Calculated properties

[DFT-r2SCAN] wurtzite boron nitride, -2.4% (10-10) biaxial strain: total energy per atom referenced to zero strain = 24.44 meV per atom, half-trace of the in-plane stress tensor (compression negative) = -28.17 GPa
[PET-OMAD-S (machine-learned potential)] Sc₂GaC₂ [I4/mmm]: bulk modulus B = 131 GPa
[DFT-PBEsol] LaSc₃P₄ [Pm-3m]: polycrystalline transverse sound velocity = 3.722 km s⁻¹, elastic Debye temperature θD = 449.2 K
[DFT-PBEsol] ScInN2 [R3m] (remark: doubtful): mh* (harmonic average over directions) = 0.937 m0